PBEsol+U predicts that AlCrF6 (R-3, no. 148) has a magnetization M of 0.4 μB per atom.

PBEsol predicts that tetragonal barium tungsten oxide (+3% biaxial strain in the (001) plane, other dimensions held) has a strain-induced change in total energy of 12.80 meV/atom and an average in-plane normal stress (+ tensile, − compressive) of 3.789 GPa.

DD-r2SCANH predicts that Zn3Sr2BaO6 (C2, no. 5) has a computed minimum vertical band gap of 5.013 eV.

PET-MAD-S 1.6 (machine-learned potential) predicts that SrClBr (R-3m) (+0.5% biaxial strain in the (11-20) plane) has a strain-induced change in total energy of 0.211 meV/atom and an average in-plane normal stress (+ tensile, − compressive) of 0.223 GPa.

HSE06 predicts that Sc6BiAs2Se3 (C2/m) has a K0 of 86 GPa.

AM05 gives La2Mg3Ba (P4/mmm, no. 123) a density of states N(E) averaged over approximately EF ± 0.2 eV of 0.892 states/eV per atom.

HSE06 predicts that ordered GeS0.25Se0.25Te0.5 (R3m, no. 160) (-1% biaxial strain in the (0001) plane) has a computed electronic band gap of 0.4 eV.

PBEsol gives ZnPbSe2 (Pmn21, no. 31) an electron effective mass of 0.33 m₀.

MS-PBEl gives BSi2P (I-42d) a ΔHf of -0.2 eV atom⁻¹.

PBEsol+D3(BJ) predicts that Ga2Al3CuO8 (Imm2, no. 44) (remark: doubtful: the gap is so narrow that the bands may be inverted) has a hole effective mass (harmonic mean over directions) of 4.155 m₀.

PET-MAD-S 1.6 (machine-learned potential) predicts that TiYSb (P4/nmm, no. 129) has a K0 of 77 GPa.

PBEsol gives PbMn4Ca2Ge3 (Amm2, no. 38) a volume per atom of 18 Å³ per atom.

r2SCAN+SOC gives Sn6S5Se (P-3m1, no. 164) a ΔHf of -0.4 eV atom⁻¹.

GFN1-xTB (tight binding) predicts that Al2InP2As (P3m1, no. 156) (remark: without LO-TO splitting) has a top zone-centre optical mode of 377 1/cm.

r2SCAN predicts that ZnHgS2 (Pmn21) (remark: without LO-TO splitting) has a top zone-centre optical mode of 326 1/cm.

PBEsol predicts that ordered Mg0.2Hg0.4Zn0.4Se (I-4m2, no. 119) has a volume per atom of 26 Å³ per atom.